Computed values

According to GGA-PBE, MoCr<sub>3</sub>O<sub>8</sub> in P2/m, monoclinic (uniaxial strain ∥ [001]: -2.4%) has a N(E) within ~0.4 eV of E<sub>F</sub> of 0.322 states/eV per atom, a spin polarization near E<sub>F</sub> of 65.84 % and a largest local magnetic moment (spin contribution) of 2.496 μ_B. At the GGA-PBEsol level, Ru<sub>2</sub>IrAg in Pmm2, orthorhombic (+0.5% biaxial strain parallel to (001)) shows a N(E) within ~0.4 eV of E<sub>F</sub> of 1.141 states/eV per atom, an E(ε) − E(0) of 1.002 meV per atom and a mean in-plane normal stress in the tension-positive convention of 2.163 GPa. According to GGA-PBEsol, rhombohedral Bi in R-3m, rhombohedral has a N(E) within ~0.4 eV of E<sub>F</sub> of 0.229 states/eV per atom. At the GGA-PBEsol level, V10Sn3Si3 in P-62m (-2.4% biaxial strain in the (10-10) plane) shows a N(E) within ~0.4 eV of E<sub>F</sub> of 0.853 states/eV per atom, an E(ε) − E(0) of 15.34 meV per atom and a mean in-plane normal stress in the tension-positive convention of -6.831 GPa. According to r2SCAN meta-GGA, WSiC<sub>2</sub> in Cm, monoclinic ([100] axis strained by +1%, remaining dimensions unchanged) (remark: doubtful: the average over energy may be far from the value at the Fermi level itself, and can even change the other way) has a N(E) within ~0.4 eV of E<sub>F</sub> of 0.320 states/eV per atom. At the r2SCAN meta-GGA level, Mn3SnN in P-4m2 shows a N(E) within ~0.4 eV of E<sub>F</sub> of 0.707 states/eV per atom and a largest local magnetic moment (spin contribution) of 3.256 μ_B. Experiment gives Mn3SnN (T1 tetragonal (c/a > 1)) an ordered moment of 3.5 μB (for Mn, Mn(III) site, approximate, preliminary data, neutron diffraction). According to r2SCAN meta-GGA, HfNbV<sub>2</sub>O<sub>8</sub> in P2, monoclinic (in the ferromagnetic phase) has a N(E) within ~0.4 eV of E<sub>F</sub> of 0.324 states/eV per atom, a spin polarization near E<sub>F</sub> of 99.98 % and a largest local magnetic moment (spin contribution) of 1.531 μ_B. At the rSCAN level, Ti<sub>2</sub>GeSi<sub>3</sub> in P2/c, monoclinic shows a N(E) within ~0.4 eV of E<sub>F</sub> of 0.345 states/eV per atom. At the rev-vdW-DF2 level, NbMoN<sub>2</sub> in P-6, hexagonal (uniaxial strain ∥ [11-20]: -1.5%) shows a N(E) within ~0.4 eV of E<sub>F</sub> of 0.519 states/eV per atom. At the GGA-PBEsol level, TaTiC<sub>2</sub> in P-6m2, hexagonal shows a N(E) within ~0.4 eV of E<sub>F</sub> of 0.437 states/eV per atom. According to GGA-PBE, Sb in Cmmm, orthorhombic has a N(E) within ~0.4 eV of E<sub>F</sub> of 0.526 states/eV per atom. According to DFT-LDA, NbV3O8 in Cmmm has a N(E) within ~0.4 eV of E<sub>F</sub> of 0.515 states/eV per atom, a spin polarization near E<sub>F</sub> of 70.74 % and a largest local magnetic moment (spin contribution) of 1.022 μ_B.